DFT results

cubic Ta in #229, freestanding [110]-oriented nanowire, 0.63 nm in diameter,, 8 atoms per repeat, 300 K, current along the wire by PBEsol + non-self-consistent spin-orbit coupling on rescaled r²SCAN geometries (remark: not checked against measurements; functionals differ widely on its moments; its moments gain little, and may vanish with more k-points) => conductance in the ballistic limit 4.13 G₀, area-normalized ballistic conductance 1.05 ×10¹⁵ S/m², conductance per unit cross section relative to bulk in the ballistic limit 0.582, conductivity ratio σ/σ_bulk assuming equal, constant relaxation times 0.372